{"formula": "CS2 (carbon disulphide)", "sg": "P4_2/mnm, tetragonal", "case": "under 2 GPa pressure", "xc": "r2SCAN+D3(BJ)", "mean atomic volume [Å3/atom]": 22.2}
{"formula": "InSc2Se", "sg": "R-3m, rhombohedral", "xc": "PET-OMat-S (machine-learned potential)", "elastic stiffness constant C44 [GPa]": 48.72, "ν (Hill average)": 0.313, "longitudinal acoustic velocity (polycrystalline average) [km s⁻¹]": 4.532, "S-wave velocity of the polycrystalline material [km s⁻¹]": 2.365, "Debye temperature from elastic wave velocities [K]": 278.4}
{"formula": "CuNi4Sc", "sg": "F-43m, cubic", "xc": "OFR2", "mean atomic volume [Å3/atom]": 12.1}
{"formula": "AgPd8", "sg": "I4/mmm, tetragonal", "xc": "PET-OMat-S (machine-learned potential)", "ΔE_f [eV per atom]": 0.03}
{"formula": "Zr2HgAl", "sg": "Cmmm", "xc": "PET-OMat-S (machine-learned potential)", "Debye temperature from elastic wave velocities [K]": 261.1}
{"formula": "C4O2S4", "sg": "P21/c", "xc": "DFT (LDA)", "hole conductivity effective mass (directional harmonic mean) [m_0]": 3.953}
{"formula": "Ta2Sr3NaO9", "sg": "P-3m1, trigonal", "xc": "MACE-MPA-0 (machine-learned potential)", "mean atomic volume [Å3/atom]": 14.2}
{"formula": "IrLaSbO6", "sg": "P312, trigonal", "case": "-1.5% biaxial strain parallel to (0001)", "xc": "DFT (r2SCAN)", "mean atomic volume [Å3/atom]": 13.8}